DFT results

Within DFT (LDA), an ultrathin sheet of WMoS$_{2}$Se$_{2}$ in Cm (1 layer) is found to have a cleavage energy E$_{cl}$ of 0.3 J/m2.
Within DFT-PBEsol, the (0001) surface of FeRu3 in P63/mmc (8.3 Å film) (remark: doubtful) is found to have a surface formation energy of 3.1 J/m2.
A sheet of HfZrS4 in C2/m (2 layers) was studied in r2SCAN+D3(BJ), where its E$_{vac}$ − E$_{VBM}$ equals 6.7 eV.
Within DFT-PBEsol, Ag substituting for Pt in SrPdPtAs2 in Cmme (1 in 6) is found to have a lattice parameter along the a axis of 6.268 Å, a unit-cell edge length b of 6.292 Å, a lattice parameter c of 9.996 Å, an avg. dopant–NN distance (5 neighbors) of 2.624 Å and a volume change per atom of 0.826 %.
The (11$\bar{2}$0) face of TiNbC$_{2}$ in R$\bar{3}$m (4.6 Å film) was studied in MACE-MPA-0 (machine-learned potential), where its surface formation energy equals 3.1 J/m2.
YIn$_{3}$N$_{4}$ in Pm$\bar{3}$m was studied in r2SCAN+rVV10, where its atomic volume equals 13 Å³ per atom.
The (111) face of Cu (copper) in Fm$\bar{3}$m (4.1 Å film) was studied in PBEsol+D3(BJ), where its density of states within about 0.2 eV of the Fermi energy equals 0.354 states/eV per atom.
Within DFT-PBEsol, the point defect S$_{Cl}$ in CsHClF in Ima2 (1 in 8) is found to have a lattice parameter along the a axis of 8.416 Å, a unit-cell edge length b of 7.074 Å, a lattice parameter c of 6.454 Å, an average distance from the dopant atom to the nearest neighboring atom of 1.714 Å and a volume change per atom of -1.184 %.
Within DFT-PBEsol, the (100) face of TiIrSi$_{2}$ in Pmn2$_{1}$ (3.9 Å film) is found to have a density of states within about 0.2 eV of the Fermi energy of 0.943 states/eV per atom.
The point defect V$_{Ge}^{×}$ in Mg$_{2}$SnGeO$_{6}$ in R3 (40-atom cell) was studied in DFT-PBE, where its avg. 1NN radial relaxation around the defect (+ outward, − inward) equals 0.243 Å and its maximum displacement of a host atom from its unrelaxed position equals 0.299 Å.
NbWS$_{4}$ in Pmma was studied in SevenNet-0 (machine-learned potential) (remark: doubtful: it includes the strain energy of another functional's geometry), where its formation energy from the elements equals -0.9 eV per atom.
Within PBE+D3(BJ), the (100) surface of In2GaAs3 in I-4m2 (6.3 Å film) is found to have an electron affinity χ of 4.6 eV.
Within PBEsol+D3(BJ), an ultrathin sheet of Mg$_{2}$CaCl$_{6}$ in C2/m (2 layers) is found to have a calculated VBM–CBM gap of 5.3 eV.
The point defect V$_{Ti}^{×}$ in TiTaCN in R3m (28-atom cell, from the pure elements) was studied in DFT-PBEsol, where its defect formation enthalpy ΔH$_{f}$ equals 4.3 eV.
The (010) face of Ga$_{3}$AlAs$_{3}$Sb in Cm (8.2 Å film) was studied in rSCAN, where its E$_{vac}$ − E$_{VBM}$ equals 5.2 eV.
Within PBE+D3(BJ), an ultrathin sheet of ordered WS$_{1.5}$Se$_{0.5}$ in Cm (3 layers) is found to have an orientationally averaged effective hole mass (harmonic average) of 0.791 m_e.
Within DFT-r2SCAN, AlIn5P3As3 in Cm is found to have a formation energy from the elements of -0.4 eV per atom.
T1-pentamolybdenum trisilicide was studied in DFT-PBEsol, where its density of states within about 0.4 eV of the Fermi energy equals 0.625 states/eV per atom.
Within DFT-PBE, the (100) surface of Pd2GeSi in Pmma (4.9 Å film) is found to have a calculated VBM–CBM gap of 0.0 eV.
The point defect V$_{Ga}^{×}$ (4-fold site) in Ga$_{2}$CS in R3m (28-atom cell, from the pure elements) was studied in rVV10 (remark: doubtful: it includes the strain energy of another functional's geometry), where its defect formation enthalpy ΔH$_{f}$ equals 2.2 eV.
Within PBEsol+D3, a sheet of Ga2TeSe in R3m (2 layers) (remark: doubtful) is found to have an electron affinity χ of 4.6 eV.
Hf$_{4}$CN$_{2}$ in I4/mmm was studied in DFT-r2SCAN, where its density of states within about 0.4 eV of the Fermi energy equals 0.407 states/eV per atom.
Within PBEsol+D3(BJ), an ultrathin sheet of BAs (boron monoarsenide) is found to have an E$_{vac}$ − E$_{VBM}$ of 5.0 eV.
ordered CsBr$_{0.75}$Cl$_{0.25}$ in Im$\bar{3}$m was studied in DFT-PBEsol, where its CBM effective mass equals 0.30 m_e.